* β-Si3N4 [P63/m], S on N's site, on the N site with 3 Si neighbours at a mean 1.73 Å, net spin 0 μB at charge +1 and 1 μB at charge 0: HISS (remark: one charge is never the lowest (negative U); this method missed its lab check) (+1/0) donor level above the valence band 4.78 eV, (+1/0) donor level below the conduction band 1.84 eV
* tetragonal zirconium trialuminide (Al<sub>3</sub>Zr) [I4/mmm, No. 139], silicon on the aluminum site (Si<sub>Al</sub>), Al on 4e sites, Al3Zr prototype (D0_23): RPBE (remark: not checked against measurements) formation energy above that of the most favorable Si site, at the Al-rich extreme where the formation energy of a native defect falls to zero 0.00 eV, formation energy above that of the most favorable Si site, at the Zr-rich extreme where the formation energy of a native defect falls to zero 0.00 eV, E<sub>f</sub> − E<sub>f</sub>,min for Si sites at mid-range chemical potentials 0.00 eV